HfTiMn2Cu8Ga4 (I4/mmm) was studied in r2SCAN, where its unit-cell edge length a equals 6.000 angstrom, its c equals 12.00 angstrom, its calculated density equals 8.637 g/cm3 and its nearest-neighbor distance averaged over all atoms equals 2.572 angstrom.

monoclinic Sc₂InSe₄Cl (C2/m, no. 12) was studied in PBEsol, where its calculated density equals 5.406 g/cm3, its nearest-neighbor distance averaged over all atoms equals 2.729 angstrom, its unit-cell edge length a equals 12.61 angstrom, its length of lattice vector b equals 3.767 angstrom, its c equals 7.814 angstrom and its angle β between the conventional lattice vectors a and c equals 113.0 degrees.

Within r2SCAN, orthorhombic gallium monoxide (GaO) (Imm2, no. 44) is found to have a volume per atom of 15.4 Å³/atom.

A sheet of WMoS₃Se (-2% in-plane uniaxial strain perpendicular to the shortest lattice vector) was studied in GFN1-xTB (tight binding), where its min. optical phonon freq. at Γ (imag. as negative) equals 105.4 cm-1.

Within HISS, Lu2ZnNi2 (Immm) (-3% uniaxial strain along [100]) is found to have a volume per atom of 17.4 Å³/atom.

Within SG4, tetragonal AgHBr₂ (I4/mcm, no. 140) is found to have a formation energy from the elements of -0.24 eV atom⁻¹.

Within PBEsol, A15 Nb3Sn (Pm-3n) (-3% biaxial strain in the (110) plane, other dimensions held) (remark: doubtful: the cells may differ in a second way, such as a distortion that only some of them made, so their differences needn't come from the stated change) is found to have a mean density of states in a window of roughly ±0.2 eV centred on E_F of 1.276 states/eV per atom.

Within LDA, cubic NaBi₂ (Fd-3m, no. 227) is found to have a volume per atom of 32.5 Å³/atom.

Within r2SCAN, orthorhombic PdSiSe (Pca2₁, no. 29) (remark: doubtful: the gap is so narrow that the bands may be inverted) is found to have an electron band mass of 0.13 mₑ.

Mn3Zn11 (Immm) (-3% biaxial strain in the (001) plane, other dimensions held) was studied in PBEsol, where its nearest-neighbor distance averaged over all atoms equals 2.475 angstrom, its min. Zn–1NN distance equals 2.412 angstrom and its first-shell Zn bond distance (max.) equals 2.775 angstrom.

TiW3Co8 (P3m1) (on the lattice of TiNb3Co8) was studied in PBEsol, where its mean density of states in a window of roughly ±0.4 eV centred on E_F equals 1.537 states/eV per atom, its spin polarisation near the Fermi level equals -3.83 % and its maximum local spin moment equals 0.455 μB.

Within r2SCAN, trigonal Ba₃Sc₂ZrO₉ (P-3m1, no. 164) is found to have a mean density of states in a window of roughly ±0.4 eV centred on E_F of 0.803 states/eV per atom.

cubic HfAgF₆ (Fm-3m, no. 225) was studied in r2SCAN, where its formation energy from the elements equals -2.99 eV atom⁻¹.

hexagonal AgZrPd₂ (P6₃/mmc, no. 194) was studied in HSE06, where its volume per atom equals 17.9 Å³/atom.

Within PBEsol, cubic MnAu₂Sn (Fm-3m, no. 225) (-0.75% [111] uniaxial strain) is found to have a magnetic moment of 1.04 μB per atom.

tetragonal In₃Se (I4/mmm, no. 139) was studied in LDA (remark: doubtful: it includes the strain energy of another functional's geometry), where its energy difference ΔE with respect to the Imm2 phase equals 72.77 meV atom⁻¹.